Calculated properties

DFT (PBEsol) predicts that Y-doped polar orthorhombic HfO2 (Pca2₁) with Y on 6.25% of cation sites and charge-compensating vacancies on 1.56% of O sites ((001) film at +3% biaxial strain, one quasi-random Hf30Y2O63 cell, uniform polarization reversal through the tetragonal structure) (remark: not checked against measurements; the tetragonal structure is no minimum here, so the path may pass by others) has an end-point energy difference of the switching path (final minus initial) at fixed dopant arrangement of 13.5 meV per formula unit and a spontaneous polarisation along c, taken as half the switched charge of 38.0 μC cm⁻². DFT-LDA gives polar orthorhombic (Pca21) HfO2 with Sr on 3.12% of the cation sites and W on 3.12% of the cation sites (stress-free, one quasi-random Hf30SrWO64 cell, uniform polarization reversal with the polar and spacer layers swapping roles) (remark: not checked against measurements) an end-point energy difference of the switching path (final minus initial) at fixed dopant arrangement of 0.3 meV per formula unit and a spontaneous polarisation along c, taken as half the switched charge of 56.1 μC cm⁻².